Calculated properties

transition-state theory on ωB97M-V//r2SCAN+rVV10 gives the reaction O-H* + MoO2Cl2 → O-MoO2Cl* + HCl at a full inhibitor layer of pyridine (bound by pyridine → pyridine*; 2.1 per nm²), less one molecule per cell, on amorphous SiO₂ with 4.1×10¹⁴ OH/cm² (lateral cell area 1.45 nm², under 10 Pa of gas) (remark: not checked against measurements; one patch of a glass that a learned potential made; the slab has a lower form; with estimated vibrations) an Arrhenius activation energy of the reaction from the adsorbed state at 400 °C of 0.95 eV, a log k (base 10, k in s⁻¹) for the surface reaction from the adsorbed state at 400 °C of 6.1, a log10 of the reverse rate constant in s⁻¹ at 400 °C of 11.2 and a log10 of the fraction of impinging molecules that react at 400 °C of -4.1.